First-principles data

formula & space group & method & volume [Å³/atom] \\
\hline
NbReO$_4$ & I4$_1$md & r²SCAN & 11.3 \\